{"compound": "tetragonal yttrium lutetium hydride YLuH4", "space_group": "P4/mmm, #123", "system": "1:1 superlattice", "method": "HSE06", "calculated band gap [eV]": 0.00}
{"compound": "rhombohedral BaLa2Ru intermetallic", "space_group": "R3m, #160", "method": "MACE-MPA-0 (machine-learned potential)", "lowest optical-branch frequency at the BZ center (negative for an imaginary mode) [1/cm]": 26.40}
{"compound": "monoclinic ordered Cd0.5Hg0.5S", "space_group": "C2, #5", "method": "HSE12", "calculated lowest direct bandgap [eV]": 2.039}
{"compound": "PbCl2-type SnCl2", "method": "r²SCAN+rVV10", "remark": "without LO-TO splitting", "highest phonon wavenumber at q = 0 (without LO–TO splitting) [1/cm]": 254}
{"compound": "rhombohedral RbIBr2", "space_group": "R-3m, #166", "method": "LDA", "remark": "without LO-TO splitting", "highest phonon wavenumber at q = 0 (without LO–TO splitting) [1/cm]": 172}
{"compound": "Au2HgSnTeSe3", "space_group": "Cm", "method": "r²SCAN+SOC", "remark": "doubtful: it includes the strain energy of another functional's geometry", "ΔH_f [eV/atom]": -0.15}
{"compound": "tetragonal Ta2CrIr intermetallic", "space_group": "P4/mmm, #123", "system": "-3.6% (001) biaxial strain, out-of-plane dimension fixed", "method": "PBEsol+DMFT", "highest long-lived on-site d-electron moment in the paramagnetic (PM) phase [μB]": 0.037, "largest unscreened (instantaneous) d-shell local moment [μB]": 1.716, "quasiparticle mass renormalisation": 1.027}
{"compound": "B2 PdIn", "method": "PBEsol", "Poisson's ratio ν_H in the Hill approximation": 0.387, "longitudinal sound speed in the polycrystalline material [km/s]": 4.118, "transverse sound velocity v_t of the polycrystalline aggregate [km/s]": 1.767, "Debye temperature from elastic constants [K]": 230.6}
{"compound": "GaAl2N3", "space_group": "Immm", "system": "-2.4% uniaxial strain along [010], other dimensions held", "method": "r2SCAN", "nearest-neighbor distance averaged over all atoms [Å]": 2.002, "shortest Al–neighbor distance in the first coordination shell [Å]": 2.002, "longest Al–neighbour distance in the first coordination sphere [Å]": 2.056}
{"compound": "TiPt2Se5Te", "space_group": "Cm", "system": "on the lattice of ZrPt2Se5Te", "method": "HSE06+D3(BJ)", "calculated band gap [eV]": 0.31}
{"compound": "CaBi2O6", "space_group": "P-31m", "method": "PBEsol", "mean atomic volume [A^3/atom]": 14.8}
{"compound": "triclinic HfScAu8Zn2 intermetallic", "space_group": "P-1, #2", "system": "at 4.5 GPa", "method": "r2SCAN", "density of electronic states g(E) within roughly 0.4 eV on either side of the Fermi level [states/eV per atom]": 0.318}
{"compound": "orthorhombic Mg2GeO4", "space_group": "Cmc2_1, #36", "system": "at 5 GPa", "measured": "Mg2GeO4 (spinel, Fd-3m): optical gap = 5.1 eV (film, spectroscopic ellipsometry)", "method": "RS-DDH", "calculated band gap [eV]": 6.74}
{"compound": "monoclinic barium molybdenum oxide BaMoO4", "space_group": "P2_1/m, #11", "measured": "BaMoO4 (I41/a): formation enthalpy = -1545.6 kJ/mol (precipitated)", "method": "LDA", "ΔH_f [eV/atom]": -2.82}
{"compound": "orthorhombic barium copper oxide Ba2CuO3", "space_group": "Immm, #71", "system": "uniaxial strain ε = -0.5% along [001]", "method": "PET-MAD-S 1.6 (machine-learned potential)", "remark": "without LO-TO splitting", "highest phonon wavenumber at q = 0 (without LO–TO splitting) [1/cm]": 466}
{"compound": "triclinic MgAl5 intermetallic", "space_group": "P1, #1", "method": "HSE06", "density of electronic states g(E) within roughly 0.2 eV on either side of the Fermi level [states/eV per atom]": 0.386}
{"compound": "tetragonal scheelite BiVO4", "system": "-1% equibiaxial strain in (001)", "measured": "unstrained BiVO4 (pucherite, Pbcn): density = 6.63 g/cm³ (calculated from unit cell, X-ray); unstrained BiVO4 (tetragonal scheelite type, I41/a): a = 5.147, c = 11.722 Å", "method": "r2SCAN", "lattice constant a [Å]": 5.070, "lattice parameter c [Å]": 11.75, "crystallographic density D_x [g/cm³]": 7.122, "nearest-neighbor distance averaged over all atoms [Å]": 1.835, "shortest O–neighbor distance in the first coordination shell [Å]": 1.720, "longest O–neighbour distance in the first coordination sphere [Å]": 1.720}
{"compound": "cubic HgNi intermetallic", "space_group": "Pm-3m, #221", "system": "constrained to the AuNi lattice", "method": "r²SCAN+rVV10", "density of electronic states g(E) within roughly 0.2 eV on either side of the Fermi level [states/eV per atom]": 0.517, "Fermi-surface average of v_F [10⁵ m/s]": 6.407, "highest spin moment of any atom [μB]": 0.000}
{"compound": "rhombohedral titanium aluminum carbide Ti2AlC", "space_group": "R-3m, #166", "method": "OFR2", "mean atomic volume [A^3/atom]": 13.8}
{"compound": "orthorhombic niobium molybdenum silicide NbMoSi", "space_group": "Fmmm, #69", "method": "r2SCAN", "calculated band gap [eV]": 0.00}
{"compound": "rhombohedral ordered Ga0.25Al0.75N", "space_group": "R3m, #160", "system": "-1% equibiaxial strain in (0001)", "method": "r2SCAN", "mean atomic volume [A^3/atom]": 10.5}
{"compound": "monoclinic Al2AsPSe8", "space_group": "C2, #5", "method": "r²SCAN+D3(BJ)", "remark": "doubtful: it relaxed to a cell whose proportions differ from the given one's by over 8%", "lowest optical-branch frequency at the BZ center (negative for an imaginary mode) [1/cm]": 50.54, "average high-frequency dielectric constant": 6.024, "directionally averaged long-wavelength refractive index": 2.454}
{"compound": "fcc Au", "system": "uniaxial strain ε = +3% along [110]", "method": "vdW-DF3-opt2", "density of electronic states g(E) within roughly 0.2 eV on either side of the Fermi level [states/eV per atom]": 0.285, "Fermi-surface average of v_F [10⁵ m/s]": 13.48, "stress along the uniaxial loading direction (positive for tension) [GPa]": 2.096}
{"compound": "hexagonal HCl", "space_group": "P6_3mc, #186", "method": "LDA", "remark": "doubtful: the pseudopotential, basis or grid may have caused an error", "calculated lowest direct bandgap [eV]": 6.867}
{"compound": "orthorhombic ordered GdP0.75Sb0.25", "space_group": "Cmmm, #65", "method": "PET-OMat-S (machine-learned potential)", "lowest optical-branch frequency at the BZ center (negative for an imaginary mode) [1/cm]": 70.14}
{"compound": "LaLu2Ga2", "space_group": "I4/mmm", "method": "PBEsol", "ΔH_f [eV/atom]": -0.45}
{"compound": "tetragonal CsCaH2F", "space_group": "P4/mmm, #123", "method": "r2SCAN", "ΔH_f [eV/atom]": -1.59}
{"compound": "rhombohedral ordered In0.5Al0.5P0.5Sb0.5", "space_group": "R3m, #160", "system": "uniaxial strain ε = +2.4% along [1-100]", "method": "PBEsol", "remark": "doubtful: differences from other cells or methods may come from unequal k-meshes, smearings or other settings", "lowest optical-branch frequency at the BZ center (negative for an imaginary mode) [1/cm]": 30.12}
{"compound": "trigonal TiPtS2Se2", "space_group": "P-3m1, #164", "system": "at 4.5 GPa", "method": "HSE06+D3(BJ)", "mean atomic volume [A^3/atom]": 17.5}
{"compound": "cubic nickel tin oxide Ni2SnO4", "space_group": "Fd-3m, #227", "system": "constrained to the Ni2GeO4 lattice", "method": "PBEsol", "net spin moment [μ_B/atom]": 0.57}
{"compound": "tetragonal ordered AuBr0.5I0.5", "space_group": "P-42_1m, #113", "system": "at 2 GPa", "method": "r²SCAN+D3(BJ)", "mean atomic volume [A^3/atom]": 27.6}
{"compound": "hexagonal vanadium niobium nitride VNb5N6", "space_group": "P-62m, #189", "method": "HSEsol", "mean atomic volume [A^3/atom]": 10.0}